{"formula": "Al2Sc", "sg": "Fd-3m, #227", "xc": "GGA-PBEsol", "remark": "not checked against measurements", "Schottky defect formation energy per formula unit (defects far apart) [eV]": 5.13, "antisite pair formation energy (defects far apart) [eV]": 2.84, "Al Frenkel pair formation energy (defects far apart) [eV]": 5.14, "Sc Frenkel pair formation energy (defects far apart) [eV]": 7.05}
{"formula": "B20 ruthenium monosilicide", "case": "Se on the Si site, in the growth that favours it most, with chemical potentials relative to the elements of -0.78 eV for Se and -1.32 eV for Si", "xc": "r2SCAN with HSE06 band edges", "remark": "an unsure finite-size correction; not checked against measurements", "formation energy with Fermi level at valence band top (charge +2) [eV]": 1.31, "formation energy with Fermi level in mid gap [eV]": 2.05}
{"formula": "displacement of 2 H2O from aqueous [Y(H2O)8]³⁺ by one C2H3O2⁻ anion to form [Y(C2H3O2)(H2O)6]²⁺", "case": "ligand, in any protonation state: acetate", "xc": "r2SCAN-D4/SMD//B3LYP-D4 with no outer waters", "remark": "the same calculation in ωB97M-V/SMD missed its lab check; the method's mean absolute error on like measurements is 8.8 log units", "log10 of the binding constant at 25 °C": 8.1}
{"formula": "gaseous InCl(NEt2)", "case": "name: chloro(diethylamido)indium", "xc": "binary-encounter-Bethe (BEB) theory on Hartree-Fock orbitals with an ωB97M-V threshold", "remark": "not checked against measurements", "peak total electron-impact ionization cross section [Å²]": 19.9, "electron energy at the peak of the ionization cross section [eV]": 74}
{"formula": "phosphorus-doped germanium (Fd-3m) with a substitutional dopant concentration of 8.1×10²⁰ cm⁻³ (1.85 at.%)", "case": "periodic array of neutral dopants, at the undoped r2SCAN lattice, no spin-orbit coupling, conduction band edge taken at L", "xc": "TASK on r2SCAN geometries", "remark": "the same calculation in HSE06 missed its lab check; the band edge that is followed isn't the host's outermost in this method", "calculated change in the band gap on doping (between the host-like band edges) [eV]": -0.081}
{"formula": "decomposition of adsorbed CHCCHCHC to adsorbed CCHCHC and adsorbed CH on the Ni(111) surface", "xc": "rev-vdW-DF2", "remark": "this method missed its lab check", "activation barrier from the adsorbed reactant [eV]": 1.11}
{"formula": "two-atom system of uncharged C and Os in free space", "case": "lowest electronic state found, classical scattering by the repulsive part of the potential, by centre-of-mass energy", "xc": "scalar-relativistic CCSD(T)", "remark": "not checked against measurements", "momentum-transfer cross section (at 100 eV) [Å²]": 2.55}
{"formula": "gas-phase reaction CBr3 → CBr2 + Br", "xc": "r2SCAN-D4//PBE0-D3(BJ)", "remark": "the program warned about an electronic state", "bond dissociation enthalpy at 298 K [kJ/mol]": 239.0}
{"formula": "hydrogen-terminated silicon (110) with one Si-H bond per top-layer atom", "case": "etch step (*Si)(*SiH)2SiBr + HF(g) → (*Si)(*SiH)SiBrF + *SiH2 (HF breaking the Si-Si chain bond), 1.25 nm² cell", "xc": "transition-state theory on HSE06-D3(BJ)//r2SCAN+rVV10 with a ωB97M-V cluster correction", "remark": "r2SCAN+rVV10 missed its lab check on barriers", "log10 of the rate of crossing the barrier in s⁻¹ (from the gas at 1 Torr, per free site, 25 °C)": -33.6, "log10 of the rate of crossing the barrier in s⁻¹ (from the gas at 1 Torr, per free site, 250 °C)": -17.9, "log10 of the rate of crossing the barrier in s⁻¹ (from the gas at 1 Torr, per free site, 600 °C)": -9.5, "log10 of the rate constant of crossing the barrier in s⁻¹ (from the adsorbed state, 25 °C)": -27.6, "log10 of the rate constant of crossing the barrier in s⁻¹ (from the adsorbed state, 250 °C)": -10.7}
{"formula": "SiMe3(NEt2) adsorbed on bare θ-TaN(0001), ending in Ta", "case": "coverage 1.12 per nm², intact", "xc": "rev-vdW-DF2", "remark": "the surface is metastable, as it has a lower form; at best metastable, as a reacted form is lower in r2SCAN+rVV10", "shortest bond from adsorbate N to surface Ta [Å]": 2.57}
{"formula": "nickel monoaluminide (NiAl)", "sg": "Pm-3m, #221", "case": "Fe substituting for Al at the (110) antiphase boundary, with a shift of 1/2[1-11], after sliding sideways from the ideal structure", "xc": "r²SCAN", "magnetic moment of Fe (on the site nearest the fault plane) [μB]": 2.96, "magnetic moment of Fe (far from the fault) [μB]": 3.00}
{"formula": "SiH2(NEt2)2 adsorbed on β-Si3N4(0001) with 6.0 F and 6.0 NH per nm²", "case": "coverage 0.67 per nm², intact", "xc": "r2SCAN+rVV10", "deformation energy of the surface [eV]": 0.01, "deformation energy of the adsorbate [eV]": 0.04, "interaction energy of the deformed adsorbate and surface [eV]": -0.79, "nonlocal dispersion term of the adsorption energy [eV]": -0.54}
{"formula": "bcc Mo Σ13 (510)[001] symmetric tilt grain boundary containing Mg", "case": "one solute atom per 0.76 nm²", "xc": "r²SCAN", "remark": "not checked against measurements", "free-surface segregation energy from a substitutional site in bulk Mo (negative if bound) (solute at its most stable site on either fracture surface) [eV]": -2.31}
{"formula": "amorphous ternary oxide containing indium and zinc in a mole ratio of 2 to 1", "case": "In atom (with a share of the trapped electrons; neighbours O at 2.14, 2.23 and 2.45 Å; H at 1.97 Å; nearest metal In at 3.24 Å; 1.52 Å from the defect) at an O vacancy holding one H (charge -1; as H on metal; the missing O was bonded to 3 In; nearest metals In at 1.5 Å, In at 2.1 Å, In at 2.4 Å, Zn at 2.4 Å and In at 3.6 Å)", "xc": "LAK on r2SCAN geometries", "remark": "such values missed their lab check, which had only other elements; a learned potential made the glass; it may ionize in a larger cell; metals trap two of the electrons, and in HSE06 such forms are almost never as stable as charge +1; includes a lasting rearrangement of the glass", "quadrupole coupling C_Q of ¹¹⁵In [MHz]": 189, "field-gradient asymmetry η": 0.64}
{"formula": "gas-phase ion-pair formation e⁻ + SnMe3(dmae) → SnMe3⁻ + dmae⁺ (rearranged) + e⁻", "case": "dmae: 2-dimethylaminoethoxo", "xc": "r2SCAN-D4//ωB97X-D3(BJ)", "remark": "not checked against measurements", "thermochemical threshold energy at 0 K [eV]": 6.89}
{"formula": "dissociative electron capture by gaseous AsOBr to give AsBr⁻ and atomic oxygen", "xc": "PBE0-D3(BJ)//ωB97X-D3(BJ)", "remark": "not checked against measurements", "thermochemical threshold energy at 0 K [eV]": 3.60}
{"formula": "hafnium orthosilicate (HfSiO4)", "sg": "I41/amd, #141", "case": "B on the O site", "xc": "DD-RSH-CAM", "distance from the B atom to its nearest neighbour, O (charge +5) [Å]": 1.45, "displacement of the B atom from the lattice site (charge +5) [Å]": 1.85, "distance from the B atom to its nearest neighbour, O (charge +3) [Å]": 1.46, "displacement of the B atom from the lattice site (charge +3) [Å]": 1.83, "distance from the B atom to its nearest neighbour, O (charge +2) [Å]": 1.49, "displacement of the B atom from the lattice site (charge +2) [Å]": 1.47}
{"formula": "bare Ru(0001)", "case": "reaction RuO4 → RuO3* + O* at a full inhibitor layer of HCOOH (bound by HCOOH → CHO2* + ½ H2; 7.6 per nm²), less one molecule per cell,, 1.57 nm² cell", "xc": "rev-vdW-DF2//r2SCAN+rVV10", "remark": "not checked against measurements; its electronic state is in doubt; the inhibitors move aside, over an unknown barrier", "transition-state energy (relative to the separated reactants) [eV]": -1.11, "activation barrier (from the adsorbed state) [eV]": 1.01, "shift of the transition-state energy by the inhibitor (inhibited less uninhibited surface, each at its best site) [eV]": 3.43}
{"formula": "clean Ge(001) 2×1", "case": "reaction H2O(g) → OH* + H* (dissociative adsorption) at neighbouring atoms of two dimers in one row (bare Ge and bare Ge), 2.56 nm² cell", "xc": "HSE06-D3(BJ)//r2SCAN+rVV10", "remark": "r2SCAN+rVV10 missed its lab check on barriers", "activation barrier (from the adsorbed state) [eV]": 0.96, "transition-state energy (relative to the separated reactants) [eV]": 0.39, "reverse barrier [eV]": 1.26}
{"formula": "gaseous MoCp2Br2", "case": "name: dibromobis(cyclopentadienyl)molybdenum", "xc": "ωB97M-V//ωB97X-D3(BJ)", "Mo 4d share of the orbital emptied by vertical ionization [%]": 68, "Br 4p share of the orbital emptied by vertical ionization [%]": 17, "C 2p share of the orbital emptied by vertical ionization [%]": 12, "root-mean-square radius of the orbital emptied by vertical ionization [Å]": 1.8}
{"formula": "OSG network (SiCOH) of composition Si22C22O33H66 with as many CH3 groups as silicon atoms", "case": "reaction Si-CH3 + H2 → Si-H + CH4 of one molecule with one Si-CH3 bond, at one 1.85 Å bond picked for a low transition state, with the attacked Si bonded to 2 O and 2 C, and the leaving C to 3 H and 1 Si at angles of 111°, 111° and 113° to the bond", "xc": "transition-state theory on r2SCAN+rVV10", "remark": "not checked against measurements; the glass is a bond-switching model; other bonds change too; no tunnelling or back reaction", "log10 of the prefactor in s⁻¹ (including the zero-point term, 900 °C)": 9.3}
{"formula": "two-atom system of uncharged Cl and Mo in free space", "case": "lowest electronic state found, relative to the separate atoms", "xc": "scalar-relativistic r2SCAN", "remark": "not checked against measurements", "interaction energy (0.6 Å apart) [eV]": 756.8, "interaction energy (0.7 Å apart) [eV]": 466.0, "interaction energy (0.8 Å apart) [eV]": 293.2, "interaction energy (0.9 Å apart) [eV]": 183.7, "interaction energy (1 Å apart) [eV]": 115.2, "interaction energy (1.1 Å apart) [eV]": 74.17}
{"formula": "HfO2(001) (monoclinic, hydroxylated, 7.6 bridging OH/nm²)", "case": "gain peak (mostly the antisymmetric deformation of CH3 bonded to Si) in the infrared difference spectrum (after less before, reacting groups only, field normal to the surface, 20 cm-1 line width) of the step O-H* + SiMe3(NMe2) → O-SiMe3* + HNMe2, 1.1 nm² cell", "xc": "r2SCAN+rVV10", "remark": "not checked against measurements; the product may have lower forms", "infrared intensity gained (per cell, as that of one line of the same height) [km/mol]": 6.1}
{"formula": "tetragonal P42/nmc HfO2 with Ce substituting 6.25% of the cations", "case": "clamped to the polar phase's (001) plane at -3% biaxial strain, in its own lowest orientation, one quasi-random Hf30Ce2O64 cell", "xc": "r²SCAN", "remark": "not checked against measurements", "mean optical permittivity": 4.88}
{"formula": "gas-phase reaction Al(hfac)I2 → AlI2 + hfac", "case": "hfac: hexafluoroacetylacetonate", "xc": "r2SCAN+rVV10//PBE0-D3(BJ)", "remark": "not checked against measurements", "reaction enthalpy at 298 K [kJ/mol]": 540.0}
{"formula": "amorphous In-Ga-Zn oxide (In:Ga:Zn = 4:2:3)", "case": "In atom (bonded to 6 O at 2.10 to 2.29 Å), defect-free, quenched sample 1", "xc": "HSE06 on r2SCAN geometries", "remark": "such values missed their lab check, which had only other elements; a learned potential made the glass", "quadrupole coupling C_Q of ¹¹⁵In [MHz]": -113}
{"formula": "YNb6Sn6", "sg": "P6/mmm, #191", "case": "r2SCAN structure", "xc": "LAK", "ballistic conductance per area (across the (0001) plane) [×10¹⁵ S/m²]": 0.135, "ballistic conductance per area (across the (10-10) plane) [×10¹⁵ S/m²]": 0.157, "ballistic conductance per area (across the (11-20) plane) [×10¹⁵ S/m²]": 0.159, "ballistic conductance per area (across the (10-11) plane) [×10¹⁵ S/m²]": 0.154}
{"formula": "amorphous-phase Si2N2O", "case": "reaction Si-O + H2 → Si-H + H-O of one molecule with one Si-O bond, at one 1.64 Å bond picked as typical, with the attacked Si bonded to 1 O and 3 N, and the leaving O to 2 Si at an angle of 157° to the bond", "xc": "r2SCAN+rVV10", "remark": "this method missed its lab check on reaction energies; a learned potential made the glass", "free energy of reaction (each gas at 1 bar, 25 °C) [eV]": 2.37, "free energy of reaction (each gas at 1 bar, 400 °C) [eV]": 2.84, "free energy of reaction (each gas at 1 bar, 900 °C) [eV]": 3.47}
{"formula": "gas-phase DEA reaction AlCl2(SH) + e⁻ → AlCl(SH) + Cl⁻", "xc": "r2SCAN-D4//ωB97X-D3(BJ)", "remark": "not checked against measurements", "thermochemical threshold energy at 0 K [eV]": 1.31}
{"formula": "diffusion of subsurface B toward the Rh(111) surface", "case": "1.8 B atoms/nm², from its most stable site up to 2.15 Å deep to that on the surface", "xc": "rev-vdW-DF2", "remark": "not checked against measurements", "overall barrier (without zero-point energy) [eV]": 1.54, "zero-point correction to the barrier [eV]": -0.03, "rate prefactor (300 °C) [s⁻¹]": 8.9e+12}
{"formula": "surface-bound SiI3OH on silicon-terminated tetragonal MoSi2(112)", "xc": "detailed balance with unit sticking on r2SCAN+rVV10//rev-vdW-DF2", "remark": "the same calculation in rev-vdW-DF2 missed its lab check on binding energies", "log10 of the desorption rate constant in s⁻¹ (200 °C)": 9.3, "log10 of the desorption rate constant in s⁻¹ (300 °C)": 10.7, "log10 of the desorption rate constant in s⁻¹ (400 °C)": 11.8}
{"formula": "NH on P's site in free-standing monolayer phosphorene", "xc": "HSE06", "remark": "such values missed their lab check", "transition level above valence band (0/-1) [eV]": 1.10, "transition level below conduction band (0/-1) [eV]": 0.50, "transition level relative to the vacuum level (0/-1) [eV]": -4.36}